Simulation summary

the Al(111)–spinel-type MgAl$_{2}$O$_{4}$(001) interface was studied in r2SCAN+rVV10 (remark: this method failed a lab check: a work of adhesion's change between two substrates), where its work of separation equals 0.510 J m⁻², its work of adhesion (capped at twice the metal surface energy) equals 0.507 J m⁻² and its contact angle θ equals 121 degrees.
Within r2SCAN+rVV10, the CuAu(101)–rock salt-type TiN(001) interface is found to have a work of separation of 1.72 J m⁻², a work of adhesion (capped at twice the metal surface energy) of 1.72 J m⁻², a contact angle θ of 77.3 degrees and an interface distance d$_{int}$ of 2.62 angstrom.